Calculated properties

We ran optB88-vdW on Pb substituting for Bi in Fr2AgBiI6 in Fm-3m (1 in 4) (remark: doubtful: it includes the strain energy of another functional's geometry) and found that its substitution energy is -0.09 eV.
We ran AM05 on a gallium substitutional on copper in 3R-AlCuO2 (site fraction 1/7) (remark: doubtful: it includes the strain energy of another functional's geometry) and found that its substitution energy is 0.13 eV.
When an antimony substitutional on sulfur (site 2 of 3) in ordered MgPb2S1.5Se1.5 in #1 (site fraction 1/6) is calculated with r²SCAN+SOC (remark: doubtful: it includes the strain energy of another functional's geometry), the substitution energy is 2.09 eV.
We ran HSE06 on As substituting for Ge (next to 4 Pt) in Ti4Pt3NiGe4 in Amm2 (1 in 8) (remark: doubtful: it includes the strain energy of another functional's geometry) and found that its substitution energy is 0.57 eV.
We ran AM05 on a cadmium substitutional on silver in AgMg4SrZn2 in #166 (site fraction 1/4) (remark: doubtful: it includes the strain energy of another functional's geometry) and found that its substitution energy is 0.23 eV.
When a silicon substitutional on bismuth (6-fold site) in triclinic BiNbO4 (site fraction 1/4) is calculated with r²SCAN+rVV10 (remark: doubtful: it includes the strain energy of another functional's geometry), the substitution energy is -0.70 eV.
We ran r²SCAN+rVV10 on a lead substitutional on indium (site 6 of 6) in ordered InP0.375As0.625 in #8 (site fraction 1/16) and found that its substitution energy is 1.47 eV.
We ran r²SCAN+rVV10 on a gallium substitutional on lead in O3PbZr in #74 (site fraction 1/8) and found that its substitution energy is 1.88 eV.